First-principles data

crystal & space group & case & theory & remark & result \\
\hline
InBNP & R3m & - & PET-OMat-S (machine-learned potential) & - & bulk modulus B0 122 GPa \\
SbScSeTe2 & R3m, #160 & isolated sheet, 1 ML & PET-OMat-S (machine-learned potential) & doubtful: it includes the strain energy of another functional's geometry & heat of formation -0.73 eV atom⁻¹ \\